- ZnSiSb2 (I-42d), -0.5% biaxial strain in the (100) plane: r²SCAN elastic strain energy 0.404 meV atom⁻¹, average of the two in-plane principal stresses (tension taken as positive) -0.477 GPa
- Mg3AgGa2Al3 (P-62m, hexagonal): r²SCAN room-temperature resistivity 10.4 μΩ·cm
- NiSi2 (Fm-3m, cubic), +4.5% shear, axes [110] and [001]: GFN1-xTB (tight binding) (remark: without LO-TO splitting) highest phonon wavenumber at q = 0 (without LO–TO splitting) 211 cm^-1
- ordered Cd0.5Zn0.5S (P6_3mc, hexagonal): DFT-LDA calculated minimum direct band gap 1.064 eV